Q: What does r²SCAN on HSE06 geometries give for gallium on the phosphorus site in indium phosphide (InP) (charge 0, spin 1, about C3v symmetry, nucleus: In with 4 P at 2.56 Å, 6.46 Å from the atom with the most spin, mean of 6 alike) (remark: the ground state is unsure)?
A: The integrated spin magnetization in the atom's Voronoi volume is 0.013 electrons.

Task: estimate the hybrid DFT (HSE06) result for cadmium on the gallium site complexed with oxygen on the phosphorus site in gallium phosphide (GaP) (charge -1, spin 1/2, about C3v symmetry, nucleus: Ga with 1 O at 2.05 Å and 3 P at 2.38 to 2.40 Å, with the most spin, mean of 3 alike) (remark: this charge is never the stable one; probably depends on the cell's size).
Answer: integrated spin magnetization in the atom's Voronoi volume 0.107 electrons, atomic s spin population ρ$_{s}$ (PAW sphere) 0.040 electrons, PAW-sphere p spin population of the atom 0.046 electrons and d contribution to the site's PAW-sphere spin magnetisation 0.002 electrons

Task: estimate the hybrid DFT (HSE06) result for beryllium on the silicon site complexed with fluorine on the carbon site in 4H-SiC in P6$_{3}$mc (4H polytype, charge 0, spin 1/2, on the hexagonal site of Si and the quasi-cubic site of C, about C1 symmetry, nucleus: Si with 3 C at 1.83 to 1.85 Å and 1 F at 1.85 Å, 3.45 Å from the atom with the most spin) (remark: this charge is never the stable one).
Answer: integrated spin magnetization in the atom's Voronoi volume 0.036 electrons, atomic s spin population ρ$_{s}$ (PAW sphere) 0.001 electrons and PAW-sphere p spin population of the atom 0.015 electrons

Task: estimate the hybrid DFT (HSE06) result for palladium on the silicon site in zinc-blende Si$_{0.5}$Ge$_{0.5}$ (an ordered alloy, charge -1, spin 1/2, about C1 symmetry, nucleus: Si with 4 Ge at 2.39 to 2.41 Å, 3.91 Å from the atom with the most spin) (remark: not the lowest state that a search found; the ground state is unsure; sensitive to the k-mesh).
Answer: integrated spin magnetization in the atom's Voronoi volume 0.028 electrons, atomic s spin population ρ$_{s}$ (PAW sphere) 0.003 electrons, PAW-sphere p spin population of the atom 0.009 electrons and d contribution to the site's PAW-sphere spin magnetisation 0.001 electrons

Q: What does DD-PBE0 on HSE06 geometries give for silicon on the hafnium site complexed with the lithium interstitial in monoclinic HfO$_{2}$ (charge 0, spin 1/2, about C1 symmetry, nucleus: Hf with 7 O at 2.04 to 2.24 Å, 3.37 Å from the atom with the most spin) (remark: this charge is never the stable one)?
A: The integrated spin magnetization in the atom's Voronoi volume is 0.008 electrons.

Task: estimate the r²SCAN on HSE06 geometries result for a beryllium substitutional complexed with a tin substitutional in diamond (C) (charge +1, spin 1/2, about Cs symmetry, nucleus: C with 4 C at 1.52 to 1.56 Å, 1.52 Å from the atom with the most spin, mean of 2 alike).
Answer: integrated spin magnetization in the atom's Voronoi volume 0.013 electrons

Q: What does hybrid DFT (HSE06) give for nitrogen on the oxygen site complexed with strontium on the lanthanum site in A-type La$_{2}$O$_{3}$ (charge +3, spin 1/2, on the O site with 4 La at a mean 2.39 Å, about C1 symmetry, nucleus: La with 6 O at 2.34 to 2.64 Å and 1 N at 3.29 Å, 3.29 Å from the atom with the most spin)?
A: The integrated spin magnetization in the atom's Voronoi volume is 0.004 electrons, the PAW-sphere p spin population of the atom is 0.001 electrons and the d contribution to the site's PAW-sphere spin magnetisation is 0.001 electrons.

Q: What does DD-PBE0 on HSE06 geometries give for calcium on the gallium site complexed with magnesium on the gallium site in gallium nitride (GaN) (charge 0, spin 1, about C1 symmetry, nucleus: Ga with 4 N at 1.92 to 1.95 Å, 1.93 Å from the atom with the most spin)?
A: The integrated spin magnetization in the atom's Voronoi volume is -0.006 electrons.